Computed values

HSEsol predicts that tetragonal NbPd2(110) surface (I4/mmm, tetragonal) (4.7 Å thick film) has a theoretical bandgap energy of 0.00 eV.
GGA-PBEsol predicts that the (010) surface of RbO3 (P21/c) (8.5 Å film) has a surface formation energy of 0.13 J/m^2.
r2SCAN+SOC predicts that the point defect V_Pd^{0} (site 3 of 3) in tetragonal Ba2ScPd4Sn3 (P-4m2, tetragonal) (30-atom simulation cell) has a density of states N(E) averaged over approximately EF ± 0.4 eV of 0.616 states/eV per atom.
BEEF-vdW gives the (11-20) surface of TiIr2RhAl4 (R-3m) (10.7 Å film) (remark: not the ground state; doubtful: it includes the strain energy of another functional's geometry) a surface formation energy of 1.62 J/m^2.
r²SCAN predicts that tetragonal Sc2CrO6 (I-42m, tetragonal) has a theoretical bandgap energy of 2.10 eV.
GGA-PBEsol gives Zr substituting for V in V3Ni (Pm-3n) (1 in 24) a substitution energy E_sub of 0.72 eV.
SOGGA gives the (100) surface of CoGe2 (C2/m) (14.4 Å film) (remark: doubtful: it includes the strain energy of another functional's geometry) a surface formation energy of 1.38 J/m^2.
r²SCAN gives cubic Cs2GeBr6 (Fm-3m, cubic) a CBM effective mass of 0.44 m0.